With r2SCAN, we obtain for NiPt₂Ag in R3m, rhombohedral a 450 nm reflectance of 56 %, a 550 nm reflectance of 61 %, a 633 nm reflectance of 66 % and a 650 nm reflectance of 67 %.

With r2SCAN, we obtain for Ti₂GaSb₃ in P4̄m2, tetragonal a 450 nm reflectance of 55 %, a 550 nm reflectance of 51 %, a 633 nm reflectance of 52 % and a 650 nm reflectance of 52 %.

Calculations on Cu3Au-type Pt₃Sn with r2SCAN yield a 450 nm reflectance of 59 %, a 550 nm reflectance of 62 %, a 633 nm reflectance of 63 % and a 650 nm reflectance of 63 %.

Calculations on CeHf₂N₄ in Cmcm, orthorhombic with r2SCAN yield a 450 nm reflectance of 30 %, a 550 nm reflectance of 41 %, a 633 nm reflectance of 42 % and a 650 nm reflectance of 42 %.